First-principles data

Sb2SSeTe (space group P21/m) / PET-OMat-S (machine-learned potential) (remark: doubtful: it includes the strain energy of another functional's geometry) / formation energy per atom: -0.2 eV atom⁻¹
CuF3 (copper trifluoride), neutral F vacancy (V(F)) in a sheet, 32-site supercell / rMS-RPBEl (remark: doubtful) / E_vac − E_CBM: 8.3 eV
BaAgP (11-20) surface (space group P63/mmc), 11.1 Å slab / LDA / E_vac − E_CBM: 3.5 eV
La4YGa5 (space group P4/mmm) / PET-MAD-S 1.6 (machine-learned potential) (remark: doubtful: it relaxed to a cell whose proportions differ from the given one's by over 8%; without LO-TO splitting) / highest optical phonon frequency at Γ: 149 cm^-1
AgCu3 (space group Imma) / EAM (force field) / bulk modulus: 140 GPa
L12 TiPt3 (space group Pm-3m), Ce incorporated on the Ti sublattice (Ce(Ti)), 1 of 8 replaced / MS1 (remark: doubtful: it includes the strain energy of another functional's geometry) / ΔE_sub: 0.8 eV
Cs2Hg3Ge2S8 (space group P-1) / GGA-PBEsol / atomic volume: 28 Å^3/atom
NbNiAs (001) surface (space group Pnma), 7.2 Å slab / SG4 (remark: doubtful: it includes the strain energy of another functional's geometry) / γ_surf: 2.1 J m-2
V5S8 (pentavanadium octasulfide) (space group C2/m), Lu incorporated on the vanadium sublattice (Lu(V)) (site 3 of 3), 1 of 10 replaced / BEEF-vdW (remark: doubtful: it includes the strain energy of another functional's geometry) / ΔE_sub: -1.4 eV
MoRu5 (space group P-6m2), W incorporated on the Mo sublattice (W(Mo)), with 25% tungsten / r²SCAN / average of the 12 shortest interatomic distances from the doping site: 2.730 Å / relative change in volume per atom: 0.109 %
Au5Cu3Sn8 (space group P-3m1), neutral B interstitial (B(i)), 48-site supercell / GGA-PBEsol / density of states within about 0.4 eV of the Fermi energy: 0.362 states/eV per atom
Ta7Ni6 (space group R-3m), (10-11) surface, 8.3 Å film / r²SCAN / average nearest-neighbour interatomic distance: 2.510 Å / vertical distance between the film's topmost and bottommost nuclei: 7.591 Å / minimum nearest-neighbour distance: 2.332 Å
LaAuS2 (10-10) surface (space group R-3m), 7.7 Å slab / BEEF-vdW / ionization energy: 4.6 eV
Sc2TaNbO8 (space group P2), Cd incorporated on the Sc sublattice (Cd(Sc)) (site 2 of 2), 1 of 4 replaced / SCAN / net spin magnetic moment per cell: 1 Bohr magnetons / largest local magnetic moment (spin contribution): 0.144 Bohr magnetons
Y8CuAs3Te4 (space group R-3m), P incorporated on the Te sublattice (P(Te)) (site 1 of 2), 1 of 8 replaced / r²SCAN / ΔE_sub: 0.0 eV
Ir3Rh5Co8 (space group P3m1), Cu incorporated on the Co sublattice (Cu(Co)) (site 8 of 8), with 12.5% copper / rev-vdW-DF2 / density of states within about 0.4 eV of the Fermi energy: 1.188 states/eV per atom / spin polarization near the Fermi level: -20.49 % / net spin magnetic moment per cell: 13.03 Bohr magnetons / largest local magnetic moment (spin contribution): 1.764 Bohr magnetons
V4Cr2Mn3 (space group P-3m1), neutral vanadium on the Cr site, 36-site supercell / GGA-PBEsol / density of states within about 0.4 eV of the Fermi energy: 0.718 states/eV per atom
ordered Mg0.5Cd0.5S (space group Cm) / revTPSS (remark: doubtful: it includes the strain energy of another functional's geometry) / formation energy per atom: -1.0 eV atom⁻¹
TiRu2FeC (space group C2/m) / PET-OMat-S (machine-learned potential) / atomic volume: 12 Å^3/atom
MgZn2SSe2 (010) surface (space group Imm2), 10.0 Å slab / GGA-PBEsol / theoretical band gap: 2.0 eV
Ti2PtPdGe2 (space group Pm), neutral Ge vacancy (V(Ge)) (site 6 of 8), pure-element reservoirs, 48-atom supercell / HSE (remark: doubtful: it includes the strain energy of another functional's geometry) / ΔEf: 4.3 eV
Ca3Pd2 (space group P4/mbm), (100) surface, 15.4 Å film / HSE (remark: doubtful: it includes the strain energy of another functional's geometry) / γ_surf: 0.8 J m-2
ZrV5Ir2 (space group P-4m2) / LDA / theoretical band gap: 0.0 eV
Cu12Al3Sn (space group P-6m2) / GGA-PBEsol / formation energy per atom: -0.1 eV atom⁻¹
KNaZn2BiSb (space group Cm) / HSE / theoretical band gap: 0.4 eV
V4MoIr5 (space group P4/mmm), (110) surface, 7.7 Å film / PET-MAD-S 1.6 (machine-learned potential) / γ_surf: 3.2 J m-2
Sr2ZnGe2OS6 (space group P-421m) / GGA-PBEsol / elastic tensor component C44: 21.99 GPa / polycrystalline Poisson's ratio ν (Hill average): 0.286 / polycrystalline P-wave velocity: 4.711 km/s / polycrystalline shear wave velocity: 2.577 km/s / θD^el: 303.3 K
SiO2 (silicon(IV) oxide) (space group P21/c), (001) slab, 12.3 Å slab / r²SCAN / theoretical band gap: 6.4 eV; vs expt.: bulk SiO2 (quartz, P3121): band gap = 9.3 eV (single crystal, 298 K, indirect)
alpha-divanadium pentoxide (space group Pmmn), Sb incorporated on the vanadium sublattice (Sb(V)), 1 of 8 replaced / optPBE-vdW / ΔE_sub: 4.9 eV
FeIr2Pt (space group I-4m2) / PET-OMat-S (machine-learned potential) / elastic tensor component C44: 196.0 GPa / polycrystalline Poisson's ratio ν (Hill average): 0.158 / polycrystalline P-wave velocity: 4.495 km/s / polycrystalline shear wave velocity: 2.865 km/s / θD^el: 390.7 K
HfPtPd2 (001) surface (space group Cmcm), 6.9 Å slab / r²SCAN+SOC (remark: doubtful: it includes the strain energy of another functional's geometry) / γ_surf: 1.8 J m-2
Sr4AlIn3 (space group Pm) / WC / theoretical band gap: 0.0 eV